Computed values

r²SCAN+rVV10 gives potassium silver tantalum selenide (KAg2TaSe4) (space group Ama2) a magnetic moment per atom of 0.0 μ_B/atom. DFT-r2SCAN gives lithium zinc phosphide (LiZnP) (space group P4/nmm) a magnetic moment per atom of 0.0 μ_B/atom. r²SCAN+rVV10 gives CsPbI3 (space group Cmcm) a magnetic moment per atom of 0.0 μ_B/atom. DFT-r2SCAN gives zirconium palladium hydride (Zr2PdH2) (space group I4/mmm) a magnetic moment per atom of 0.0 μ_B/atom. DFT-PBEsol predicts that scandium platinum silicide (Sc2Pt3Si2) (space group Pbam) has a magnetic moment per atom of 0.0 μ_B/atom. DFT-r2SCAN gives half-Heusler LiAlSi a magnetic moment per atom of 0.0 μ_B/atom. r²SCAN+rVV10 predicts that Tl2CdGeTe4 (space group I-42m) has a magnetic moment per atom of 0.0 μ_B/atom. DFT-r2SCAN predicts that L12 ScAl3 (space group Pm-3m) has a magnetic moment per atom of 0.0 μ_B/atom. DFT (LDA) predicts that the La-In compound La3In (space group P6_3/mmc) has a magnetic moment per atom of 0.0 μ_B/atom. r²SCAN+rVV10 predicts that lutetium indium selenide (LuInSe2) (space group R-3m) has a magnetic moment per atom of 0.0 μ_B/atom. r²SCAN+D4 predicts that α-HfNBr has a magnetic moment per atom of 0.0 μ_B/atom. r²SCAN+rVV10 predicts that trirutile-type Li2GeF6 has a magnetic moment per atom of 0.0 μ_B/atom. DFT-r2SCAN predicts that barium silver phosphide (BaAgP) (space group P6_3/mmc) has a magnetic moment per atom of 0.0 μ_B/atom.